Compound; Space group; Case; Method; Remark; Isotropic ⁵¹V hyperfine coupling constant [MHz]; b(⁵¹V) (A_∥ = a + 2b) [MHz]
diamond cubic Si; Fd-3m; interstitial vanadium (V, which isn't a vacancy), charge +2, spin 3/2, about Td symmetry, nucleus: V with 10 Si at 2.47 to 2.76 Å, part of the defect and with the most spin; PBEsol on HSE06 geometries; "transition-metal guests' couplings missed their lab check; the orbital term is left out, and may be large"; -44.5; 0.00